MnAlSi in Pnma, no. 62 / r²SCAN / ρ 5.15 g/cm3 / E_hull (compound itself excluded from the hull) 61 meV per atom / energy of cohesion 4.09 eV/atom
Na2W4O13 in C2/m, no spin / r²SCAN / ρ 6.42 g/cm3 / energy of cohesion 5.95 eV/atom
Cu2ZnGe2 in R-3m, no. 166 / r²SCAN / ρ 6.82 g/cm3 / E_hull (compound itself excluded from the hull) 35 meV per atom / energy of cohesion 3.42 eV/atom / total density of states (TDOS) at EF 0.14 per eV per atom
AuTaWTe5 in Pm, no. 6 / r²SCAN+rVV10 / ρ 9.02 g/cm3 / E_hull (compound itself excluded from the hull) 60 meV per atom / energy of cohesion 4.30 eV/atom / total density of states (TDOS) at EF 0.30 per eV per atom
CaNbO3 in R3c, no. 161 / r²SCAN / ρ 4.84 g/cm3 / E_hull (compound itself excluded from the hull) 84 meV per atom / energy of cohesion 6.44 eV/atom / total density of states (TDOS) at EF 0.32 per eV per atom
Cu2Se3 in P3m1, no. 156 / r²SCAN+rVV10 / ρ 6.03 g/cm3 / E_hull (compound itself excluded from the hull) 26 meV per atom / energy of cohesion 3.41 eV/atom / total density of states (TDOS) at EF 0.59 per eV per atom
LaGaWO6 in P2_1/c, no. 14 / r²SCAN / ρ 6.38 g/cm3 / E_hull (compound itself excluded from the hull) 184 meV per atom / energy of cohesion 6.12 eV/atom
In2IrO5 in C2/m, no. 12 / r²SCAN / ρ 8.56 g/cm3 / E_hull (compound itself excluded from the hull) 119 meV per atom / energy of cohesion 4.66 eV/atom
Sc2Si5Sb3 in R-3m, no. 166 / r²SCAN+rVV10 / ρ 4.67 g/cm3 / E_hull (compound itself excluded from the hull) 321 meV per atom / energy of cohesion 4.22 eV/atom / total density of states (TDOS) at EF 0.49 per eV per atom
W2FeB2 in P4/mbm / r²SCAN / ρ 14.06 g/cm3 / energy of cohesion 6.97 eV/atom / total density of states (TDOS) at EF 0.354 per eV per atom
Si2Sb2Te in P2/c, no. 13 / r²SCAN+rVV10 / ρ 5.15 g/cm3 / E_hull (compound itself excluded from the hull) 41 meV per atom / energy of cohesion 3.55 eV/atom / total density of states (TDOS) at EF 0.06 per eV per atom
Bi3OsO7 in P21 / r²SCAN / ρ 9.70 g/cm3 / E_hull (compound itself excluded from the hull) 16 meV per atom / energy of cohesion 4.42 eV/atom
Sm2Au9Al14 in I4/mmm, no. 139 / r²SCAN / ρ 8.64 g/cm3 / total density of states (TDOS) at EF 0.33 per eV per atom
GeTeS in P2_1/c, no. 14 / r²SCAN+rVV10 / ρ 4.35 g/cm3 / E_hull (compound itself excluded from the hull) 38 meV per atom / energy of cohesion 3.40 eV/atom [experimental value: GeTeS (β): density 4.7 g/cm³ (after shock compression)]
Cu2SnTaTe5 in C2/c, no. 15 / r²SCAN+rVV10 / ρ 6.81 g/cm3 / E_hull (compound itself excluded from the hull) 67 meV per atom / energy of cohesion 3.85 eV/atom / total density of states (TDOS) at EF 0.21 per eV per atom
NiAs-type IrSb, NM calculation / r²SCAN+rVV10 / ρ 13.48 g/cm3 / energy of cohesion 5.42 eV/atom / total density of states (TDOS) at EF 0.439 per eV per atom
YVO4 in I4_1/amd, no. 141 / r²SCAN+rVV10 / ρ 4.28 g/cm3 / E_hull (compound itself excluded from the hull) -192 meV per atom / energy of cohesion 6.78 eV/atom [experimental value: density 4.22 g/cm³ (298 K)]
AlWO5 in P-1, no. 2 / r²SCAN+rVV10 / ρ 6.57 g/cm3 / E_hull (compound itself excluded from the hull) 74 meV per atom / energy of cohesion 6.24 eV/atom
InAl2As3 in I-42d, no. 122 / r²SCAN+rVV10 / ρ 4.48 g/cm3 / energy of cohesion 3.74 eV/atom
ScCuGe in F-43m, no. 216 / r²SCAN / ρ 5.82 g/cm3 / E_hull (compound itself excluded from the hull) 75 meV per atom / energy of cohesion 4.57 eV/atom / total density of states (TDOS) at EF 0.10 per eV per atom
Ta4Ni7Ir7Se2 in Immm, no. 71 / r²SCAN+rVV10 / ρ 14.96 g/cm3 / E_hull (compound itself excluded from the hull) 29 meV per atom / energy of cohesion 6.83 eV/atom / total density of states (TDOS) at EF 0.40 per eV per atom
Mg3Zn2O5 in P3m1 / r²SCAN / ρ 4.58 g/cm3 / E_hull (compound itself excluded from the hull) 54 meV per atom / energy of cohesion 4.61 eV/atom / total density of states (TDOS) at EF 0.04 per eV per atom
HoCu2O4 in C2/c / r²SCAN / ρ 7.90 g/cm3 / E_hull (compound itself excluded from the hull) -49 meV per atom
Nb3Ge5 in P3_1, no. 144 / r²SCAN / ρ 8.14 g/cm3 / E_hull (compound itself excluded from the hull) 79 meV per atom / energy of cohesion 5.12 eV/atom / total density of states (TDOS) at EF 0.43 per eV per atom